First-principles data

SCAN+rVV10 gives the neutral C interstitial (C_i) in ordered Fe3Ge0.5Si0.5 (P4/mmm) (32-atom simulation cell, with respect to the elemental phases) (remark: doubtful: it includes the strain energy of another functional's geometry) a formation energy of 2.09 eV. r²SCAN+D3(BJ)-ATM predicts that a neutral Te antisite on the S site (Te_S) (next to 3 Hf) in Hf2ZrS4Te2 (P-3m1) (36-atom simulation cell, with respect to the elemental phases) has a formation energy of 1.51 eV. DFT (PBEsol) gives a neutral Al antisite on the Cu site (Al_Cu) (next to 4 Al, 1 Cu and 3 Ni) in Ni3Cu3Al2 (R3m) (32-atom simulation cell, with respect to the elemental phases) a formation energy of -0.28 eV. DFT (PBEsol) predicts that a neutral Cu monovacancy (V_Cu) (next to 8 Cu and 4 Rh) in RhPdCu6 (P4/mmm) (32-atom simulation cell, with respect to the elemental phases) has a formation energy of 1.66 eV. r2SCAN meta-GGA predicts that a neutral I vacancy (site 2 of 2) in Na2TlBiI6 (R3) (30-atom cell, from the pure elements) has a formation energy of 1.98 eV. rVV10 gives the neutral Pt self-interstitial (Pt_i) in TiPt4Se10 (P-3m1) (45-atom simulation cell, with respect to the elemental phases) a formation energy of 0.86 eV. DFT (PBEsol) gives the neutral C interstitial (C_i) in Ta2Mo (P-3m1) (36-atom supercell, Ta-rich conditions) a formation energy of -0.31 eV. DFT (PBEsol) gives a neutral B vacancy in RaCuB2O5 (C2) (27-atom cell, from the pure elements) a formation energy of 8.84 eV. DFT (PBEsol) predicts that a neutral Ir antisite on the Sc site (Ir_Sc) in Sc2ZrIr9 (P4/mmm) (24-atom simulation cell, with respect to the elemental phases) has a formation energy of 2.04 eV. DFT (PBEsol) predicts that a neutral Se antisite on the Te site (Se_Te) in LaAgSeTe (P2_1/c) (32-atom simulation cell, with respect to the elemental phases) has a formation energy of -0.28 eV. r²SCAN+SOC predicts that a neutral Ga-on-Y antisite in YRuGa (P-6m2) (36-atom cell, from the pure elements) (remark: doubtful: it includes the strain energy of another functional's geometry) has a formation energy of 1.95 eV. HSE06 hybrid DFT gives a neutral Fe monovacancy (V_Fe) (next to 1 Co and 5 Fe) in Nb3Fe7CoAl (P3m1) (36-atom simulation cell, with respect to the elemental phases) (remark: not the ground state; doubtful: it includes the strain energy of another functional's geometry) a formation energy of 2.08 eV.